Simulation summary

strontium magnesium germanide (SrMgGe) (Pnma, no. 62), (001) surface, 16.9 Å thin film; HISS; theoretical bandgap energy: 0.38 eV
RbAgF2 (R-3m), (11-20) surface, 12.3 Å film; DFT (PBEsol); valence band maximum below the vacuum level: 4.97 eV
BiAs₃Se₆ (P2₁/m, no. 11); HISS; theoretical Eg^dir: 1.448 eV; hole eff. mass (directional harmonic avg.): 0.531 m₀
intermetallic Sr₅Bi₃ (P6₃/mcm, no. 193), yttrium replacing strontium (3-fold site), 1-in-20 replacement; DFT (r2SCAN); substitution energy: 0.71 eV
FePSe (P21/c); HISS; theoretical Eg^dir: 1.313 eV
GeSi₅ (P2₁/m, no. 11), (010) surface, slab thickness 3.9 Å, H-passivated; DFT (PBEsol); surface formation energy with respect to the bulk and H₂ molecules: 0.187 J m⁻²
yttrium platinum silicide (Y₂PtSi) (Amm2, no. 38), (010) surface, 5.9 Å thin film; DFT (r2SCAN); electronic density of states near the Fermi level (within about 0.2 eV): 0.873 states/eV per atom
intermetallic Ba₂PdZn₃Ga₄ (P-4m2, no. 115), neutral gallium monovacancy (site 2 of 3), 30 atoms per supercell; hybrid DFT (HSE06); electronic density of states near the Fermi level (within about 0.4 eV): 0.410 states/eV per atom
HfTa5Mo4 (P4/mmm), (101) surface, 9.5 Å film; hybrid DFT (HSE06); electronic density of states near the Fermi level (within about 0.2 eV): 0.758 states/eV per atom
iron germanide (FeGe₃) (P-1, no. 2), neutral germanium monovacancy (site 3 of 3), 32 atoms per supercell; hybrid DFT (HSE06); theoretical HOMO-LUMO gap: 0.000 eV
ordered Hg₀.₂Zn₀.₈S₀.₈Se₀.₂ (Imm2, no. 44), (100) surface, 7.8 Å thin film; mBEEF (remark: doubtful: it includes the strain energy of another functional's geometry); γ_surf: 0.35 J m⁻²
intermetallic Sr₄CuPd₃ (Pm, no. 6); PET-MAD-S 1.6 (machine-learned potential); polycrystalline shear modulus in the Voigt-Reuss-Hill approximation: 14.39 GPa; Young's modulus (Voigt–Reuss–Hill average): 37.56 GPa; max. Γ phonon freq. (computed cell): 215.0 cm-1; E_mix (ref. SrCu and SrPd, both R-3m): -44.35 meV per atom; isotropic Poisson ratio (VRH): 0.305; vL (polycrystal): 3.337 km/s
CsInVCl6 (P312), (11-20) surface, 13.0 Å film; DFT-LDA (remark: not the ground state); magnetic moment per atom: 0.33 Bohr magnetons per atom
ordered Hf₀.₅Zr₀.₅Ta₂MoC₃ (Pm, no. 6); N12; theoretical bandgap energy: 0.00 eV
ordered LaP₀.₂Sb₀.₈ (I4/mmm, no. 139); DFT (PBEsol); E_form: -1.28 eV per atom
strontium magnesium phosphide (Sr₃MgP) (Pm-3m, no. 221), arsenic replacing phosphorus, 1-in-8 replacement; DFT (PBEsol); substitution energy: 0.11 eV
intermetallic TaIr (Pmma, no. 51), scandium replacing tantalum (site 2 of 2), 1-in-12 replacement; PET-OMat-S (machine-learned potential); substitution energy: -0.24 eV
intermetallic HfRh₄Zn₂Ga (P4/mmm, no. 123), neutral hafnium antisite on the rhodium site, 32 atoms per supercell; r2SCAN+SOC; electronic density of states near the Fermi level (within about 0.4 eV): 0.275 states/eV per atom
hafnium titanium chromium nitride (Hf₂Ti₂Cr₃N₇) (R3m, no. 160); DFT (PBEsol); electronic density of states near the Fermi level (within about 0.4 eV): 0.330 states/eV per atom; spin polarization P close to the Fermi level: -21.15 %; maximum spin magnetic moment on a single atom: 1.997 Bohr magnetons
CsClF₆ (R-3m, no. 166), sulfur replacing chlorine, 1-in-4 replacement; DFT (r2SCAN); unit-cell edge length a: 5.674 angstrom; lattice parameter c: 14.94 angstrom; mean distance between the dopant and its 6 nearest neighbours: 1.579 angstrom; volumetric strain based on volume per atom: -1.113 %
Ga5N2P3 (Imm2); MACE-MPA-0 (machine-learned potential); B0: 80 GPa
SiBiTe3 (R-3), sheet, 3 layers; sX-LDA; electron affinity χ: 4.24 eV
hafnium titanium copper silicide (Hf₂TiCu₄Si₄) (C2/m, no. 12); r2SCAN+SOC; electronic density of states near the Fermi level (within about 0.4 eV): 0.412 states/eV per atom
Mg₂Zn₄S₅Se (Cm, no. 8), indium replacing zinc (site 2 of 4), 1-in-12 replacement; DFT (r2SCAN) (remark: doubtful: the moment doesn't fit the electron count, so bands are partly filled on this k-mesh); total magnetization of the cell: 0.750 Bohr magnetons; maximum spin magnetic moment on a single atom: 0.191 Bohr magnetons
intermetallic Ti₂Rh (I4/mmm, no. 139), (001) surface, 19.4 Å thin film; r2SCAN-L (remark: doubtful: it includes the strain energy of another functional's geometry); γ_surf: 2.72 J m⁻²
niobium vanadium oxide (NbVO₅) (P2₁/m, no. 11), (010) surface, 9.2 Å thin film; r2SCAN+D3(BJ); γ_surf: 0.92 J m⁻²
ZnAl₂O₄ spinel, silver replacing aluminum, x_Ag = 6.25%; DFT-LDA; total magnetization of the cell: 2 Bohr magnetons; maximum spin magnetic moment on a single atom: 0.699 Bohr magnetons
cesium aluminum hydride (CsAlH₂) (Cmcm, no. 63), (100) surface, 14.8 Å thin film; vdW-DF3-opt2; vacuum work function: 2.65 eV
ordered In₀.₅Ga₀.₅P₀.₃₇₅As₀.₆₂₅ (Pm, no. 6), silicon replacing arsenic (site 3 of 5), 1-in-10 replacement; DFT (r2SCAN) (remark: doubtful); substitution energy: 1.66 eV
Mg3Ag12Al (P4/mmm), neutral Mg-on-Ag antisite (site 4 of 5), 32-atom cell, from the pure elements; DFT (r2SCAN); formation energy: -0.05 eV
ordered In₀.₅Ga₀.₅S (C2/m, no. 12); BEEF-vdW; hole eff. mass (directional harmonic avg.): 0.519 m₀; polycrystalline shear modulus in the Voigt-Reuss-Hill approximation: 12.05 GPa; Young's modulus (Voigt–Reuss–Hill average): 30.82 GPa; max. Γ phonon freq. (computed cell): 325.6 cm-1; E_mix (ref. GaS and InS, both R-3m): 16.03 meV per atom; isotropic Poisson ratio (VRH): 0.279
palladium germanide (Pd₂Ge) (I4/mmm, no. 139); SevenNet-0 (machine-learned potential) (remark: doubtful: it relaxed to a cell whose proportions differ from the given one's by over 8%); V/N: 16.8 Å^3/atom